Simulation summary

Crystal	Symmetry	Method	Remark	Mixing energy relative to MnIr₃Al₂ and FeIr₃Al₂ in the P3̄m1 structure [meV atom⁻¹]
MnFeIr₆Al₄	C2/m	r2SCAN+rVV10	doubtful: it includes the strain energy of another functional's geometry	-11.56